Computed values

Task: estimate the LDA result for intermetallic Cr₃W₃Pt₂ (R32) (remark: doubtful: it includes the strain energy of another functional's geometry).
Answer: Cr₃Pt–W₃Pt mixing energy (Pm3̄n endmembers as reference) 0.586 meV atom⁻¹